Computed values

compound & space group & case & theory & remark & ⁷³Ge Fermi contact hyperfine interaction [MHz] & b(⁷³Ge) (hyperfine tensor with A∥ = a + 2b) [MHz] \\
\hline
rutile GeO$_{2}$ & P4$_{2}$/mnm, #136 & Si–vacancy defect pair (Si$_{Ge}$–V$_{O}$), charge +1, spin 1/2, about C2v symmetry, nucleus: Ge with 6 O at 1.88 to 1.93 Å, 3.41 Å from the atom with the most spin & DD-PBE0 on HSE06 geometries & this charge is never the stable one; the isotropic part lacks core polarization & -39.1 & -1.49 \\
beta-Si3N4 & P63/m & Ge on Si's site next to Si on N's site, charge +2, spin 1/2, on the N site with 3 Si at a mean 1.74 Å, about Cs symmetry, nucleus: Ge with 5 N at 2.50 to 2.87 Å and 3 Si at 2.50 to 2.83 Å, part of the defect and with the most spin & HSE & the isotropic part lacks core polarization & 22.1 & -20.7 \\